PBEsol predicts that Pca2₁ HfO2 with Ba on 3.12% and Mo on 3.12% of the cation sites (stress-free, one quasi-random Hf30BaMoO64 cell, single domain, axis 1 the long one and 3 along the polarization as counted from fluorite) (remark: not checked against measurements) has a piezoelectric constant e31 of -2.44 C/m², a piezoelectric constant e32 of -1.57 C/m², a piezoelectric constant e15 of -0.29 C/m² and a piezoelectric constant e24 of 0.78 C/m².

HSE06 predicts that polar orthorhombic (Pca21) Hf0.25Zr0.75O2 with Al on 6.25% of the cation sites and compensating vacancies on 1.56% of the O sites (stress-free, one quasi-random Zr23Hf7Al2O63 cell, single domain, axis 1 the long one and 3 along the polarization as counted from fluorite) (remark: not checked against measurements) has a piezoelectric constant e31 of -1.57 C/m², a piezoelectric constant e32 of -1.55 C/m², a piezoelectric constant e15 of -0.24 C/m² and a piezoelectric constant e24 of 0.92 C/m².